Simulation summary

Compound & Space group & System & observed & Theory & Remark & Result \\
\hline
Nb$_{31}$VGe$_{15}$B & Cm & - & - & DFT (r2SCAN) & - & heat of formation -0.50 eV/atom \\
lanthanum titanium rhenium germanide (La$_{16}$Ti$_{15}$ReGe$_{16}$) & I$\bar{4}$2m & - & - & DFT (r2SCAN) & - & shear modulus 39 GPa; modulus of elasticity 97 GPa \\
FeAl & P21/m & - & FeAl (Pm-3m): density = 5.6 g/cm³ & DFT (r2SCAN) & - & mass density 5.41 g/cc; ΔE vs. competing phases 24 meV atom⁻¹; cohesive energy per atom 4.35 eV/atom; DOS at the Fermi level 0.53 per eV per atom \\
SrY2Te4 & R-3m & - & - & hybrid DFT (HSE06) & - & calculated min. direct gap 2.43 eV; calculated band gap with SOC 1.48 eV \\
beta-GaAlO$_{3}$ & - & - & - & r²SCAN+rVV10 & - & shear modulus 95 GPa; modulus of elasticity 246 GPa \\
calcium manganese nitride (Ca$_{2}$MnN$_{3}$) & C2/c & - & - & DFT (r2SCAN) & - & heat of formation -0.98 eV/atom \\
RbSc$_{4}$TiB$_{8}$O$_{2}$ & R$\bar{3}$m & - & - & r²SCAN+rVV10 & - & heat of formation -1.43 eV/atom \\
Cs$_{12}$Ag$_{5}$Bi$_{6}$InBr$_{36}$ & C2/m & - & - & HSEsol & - & calculated band-gap energy 1.79 eV \\
lithium thallium silver fluoride (Li$_{7}$TlAg$_{32}$F$_{40}$) & P4 & (001) face & - & DFT (r2SCAN) & may be polar & surface energy γ 0.33 J/m2 \\
BeZnGe$_{2}$As$_{4}$ (010) & Pc & - & - & DFT (r2SCAN) & - & surface energy γ 0.95 J/m2 \\
calcium zirconium nitride (CaZr$_{3}$N$_{4}$) & Pm$\bar{3}$m & - & - & DFT (r2SCAN) & - & shear modulus 166 GPa; modulus of elasticity 401 GPa \\
intermetallic NiPd & R$\bar{3}$m & - & - & DFT (r2SCAN) & - & bulk modulus B 193 GPa \\
Al4GeP3 & P-43m & (331) surface & - & DFT (r2SCAN) & - & surface energy γ 0.84 J/m2 \\
GaAl3As4 & P63mc & - & - & hybrid DFT (HSE06) & - & net spin moment 0.00 Bohr magnetons per atom \\
eta-carbide-type Ti$_{4}$Ir$_{2}$O & - & spin polarization neglected & - & DFT (r2SCAN) & - & mass density 10.04 g/cc; cohesive energy per atom 6.55 eV/atom; DOS at the Fermi level 1.07 per eV per atom \\
Sc$_{4}$AsTe$_{4}$ & I4/m & - & - & DFT (r2SCAN) & - & net spin moment 0.00 Bohr magnetons per atom \\
K3AgSn3Se8 & P4/nbm & - & - & r²SCAN+rVV10 & - & volume 29.2 Å³ per atom \\
Tl2Ge4O9 & P63/m & - & - & DFT (r2SCAN) & - & volume 14.1 Å³ per atom \\
Zn$_{2}$SnSiAs$_{4}$ & I$\bar{4}$ & - & - & hybrid DFT (HSE06) & - & calculated min. direct gap 1.37 eV; calculated band gap with SOC 1.26 eV \\
AgCu9Be5Si5Te20 & I-4 & (121) surface & - & r²SCAN+rVV10 & - & surface energy γ 0.56 J/m2 \\
K$_{4}$Li$_{3}$Tl$_{2}$Ga$_{3}$F$_{18}$ & Immm & - & - & DFT (r2SCAN) & - & shear modulus 25 GPa; modulus of elasticity 64 GPa \\
cesium yttrium telluride (CsY$_{3}$Te$_{4}$) & R$\bar{3}$m & - & - & r²SCAN+rVV10 & - & shear modulus 20 GPa; modulus of elasticity 52 GPa \\
sodium indium selenide (NaInSe$_{2}$) & I$\bar{4}$2d & - & - & DFT (r2SCAN) & - & heat of formation -1.00 eV/atom \\
ErCo3Si2 & P63/mmc & (11-20) surface, no spin & - & DFT (r2SCAN) & - & surface energy γ 2.46 J/m2 \\